{"compound": "Hf6Zr3Mo4Ni", "space_group": "P63/mmc", "method": "GGA-PBE", "net magnetic moment [μB per atom]": 0.00}
{"compound": "WVO4", "space_group": "Cmmm", "system": "+2.4% uniaxial strain along [100]", "method": "MACE-MPA-0 (machine-learned potential)", "remark": "doubtful: it relaxed to a cell whose proportions differ from the given one's by over 8%", "energy relative to the unstrained cell [meV/atom]": 7.077, "uniaxial stress, positive in tension [GPa]": 8.158}
{"compound": "CdZnS2", "space_group": "P3m1", "system": "-4.5% biaxial strain in the (0001) plane, other dimensions held", "method": "HSEsol", "computed band gap [eV]": 2.24}
{"compound": "ScPb2TaO6", "space_group": "Pmm2", "method": "GGA-PBE", "remark": "doubtful", "hole mass (harmonic mean over directions) [m_e]": 0.577}